Computed values

| Compound | Space group | Theory | Remark | Heat of formation [eV per atom] |
|---|---|---|---|---|
| hexagonal TiW$_{3}$CN$_{3}$ | P$\bar{6}$m2, #187 | hybrid DFT (HSE06) | doubtful: it includes the strain energy of another functional's geometry | -0.7 |